Simulation summary

Q: What does r²SCAN give for Ti3CBi (Cmcm, no. 63)?
A: The interband ε2 (3 eV) is 15 and the interband ε2 (5 eV) is 12.

Task: estimate the r²SCAN result for Zr4IrZn (I422, no. 97).
Answer: interband ε2 (3 eV) 14 and interband ε2 (5 eV) 9.3

Task: estimate the r²SCAN result for ordered Ta0.5Nb0.5C (R3m, no. 160).
Answer: interband ε2 (3 eV) 20 and interband ε2 (5 eV) 11

Task: estimate the r²SCAN result for Sr4Pt (Pm-3m).
Answer: interband ε2 (3 eV) 4.3 and interband ε2 (5 eV) 1.9

Task: estimate the r²SCAN result for SrCaPdPt (Amm2).
Answer: interband ε2 (3 eV) 9.2 and interband ε2 (5 eV) 5.1

Q: What does r²SCAN+rVV10 give for GeIrS3 (P2_1/m, no. 11)?
A: The interband ε2 (3 eV) is 12 and the interband ε2 (5 eV) is 9.7.

Task: estimate the r²SCAN result for Nb5Ni4As4 (I4/m, no. 87).
Answer: interband ε2 (3 eV) 16 and interband ε2 (5 eV) 10

Task: estimate the r²SCAN result for Sc2Ni9Cu (P4/mmm, no. 123).
Answer: interband ε2 (3 eV) 15 and interband ε2 (5 eV) 8.4

Q: What does r²SCAN give for SrPd4AlSn2 (R-3m)?
A: The interband ε2 (0.5 eV) is 38, the interband ε2 (0.75 eV) is 17, the interband ε2 (1 eV) is 16, the interband ε2 (1.25 eV) is 16, the interband ε2 (1.5 eV) is 13 and the interband ε2 (2 eV) is 11.

Q: What does r²SCAN give for CaRh3Zn2 (P6/mmm, no. 191)?
A: The interband ε2 (3 eV) is 6.7 and the interband ε2 (5 eV) is 5.8.

Task: estimate the r²SCAN result for Ho2Mo2C3 (C2/m).
Answer: interband ε2 (0.5 eV) 49, interband ε2 (0.75 eV) 37, interband ε2 (1 eV) 35, interband ε2 (1.25 eV) 30, interband ε2 (1.5 eV) 22 and interband ε2 (2 eV) 14

Q: What does r²SCAN give for Y3Pt2Sn4 (C2/m, no. 12)?
A: The interband ε2 (0.5 eV) is 76, the interband ε2 (0.75 eV) is 54, the interband ε2 (1 eV) is 28, the interband ε2 (1.25 eV) is 20, the interband ε2 (1.5 eV) is 20 and the interband ε2 (2 eV) is 15.

Q: What does r²SCAN give for alpha-divanadium carbide?
A: The interband ε2 (3 eV) is 19 and the interband ε2 (5 eV) is 9.7.

Task: estimate the r²SCAN result for cubic Laves phase LuFe2.
Answer: interband ε2 (3 eV) 12 and interband ε2 (5 eV) 6.5

Q: What does r²SCAN give for Ni20AlB14 (Fm-3m)?
A: The interband ε2 (3 eV) is 9.5 and the interband ε2 (5 eV) is 7.5.

Q: What does r²SCAN give for BaAu6Sn4 (P-6, no. 174)?
A: The interband ε2 (3 eV) is 11 and the interband ε2 (5 eV) is 4.8.

Q: What does r²SCAN give for BaSrMgGa (F-43m)?
A: The interband ε2 (0.5 eV) is 22, the interband ε2 (0.75 eV) is 42, the interband ε2 (1 eV) is 24, the interband ε2 (1.25 eV) is 20, the interband ε2 (1.5 eV) is 21 and the interband ε2 (2 eV) is 19.

Task: estimate the r²SCAN result for Sc2Ni9Sn (P4/mmm, no. 123).
Answer: interband ε2 (0.5 eV) 48, interband ε2 (0.75 eV) 50, interband ε2 (1 eV) 47, interband ε2 (1.25 eV) 42, interband ε2 (1.5 eV) 41 and interband ε2 (2 eV) 26

Q: What does r²SCAN give for YPdCu2Ga4 (R-3m)?
A: The interband ε2 (3 eV) is 16 and the interband ε2 (5 eV) is 7.6.

Q: What does r²SCAN give for La3Rh7P2 (Cmmm)?
A: The interband ε2 (0.5 eV) is 56, the interband ε2 (0.75 eV) is 31, the interband ε2 (1 eV) is 27, the interband ε2 (1.25 eV) is 33, the interband ε2 (1.5 eV) is 32 and the interband ε2 (2 eV) is 25.

Q: What does r²SCAN+rVV10 give for Ni3PtTe8 (C2/m, no. 12)?
A: The interband ε2 (3 eV) is 8.8 and the interband ε2 (5 eV) is 5.7.

Task: estimate the r²SCAN result for ErSi2 (erbium disilicide) (I4_1/amd, no. 141).
Answer: interband ε2 (3 eV) 13 and interband ε2 (5 eV) 9.7

Q: What does r²SCAN+rVV10 give for SbSe (Imm2, no. 44)?
A: The interband ε2 (3 eV) is 23 and the interband ε2 (5 eV) is 6.0.

Q: What does r²SCAN give for Sc2Pt2Al3Ge (Cm, no. 8)?
A: The interband ε2 (3 eV) is 14 and the interband ε2 (5 eV) is 8.9.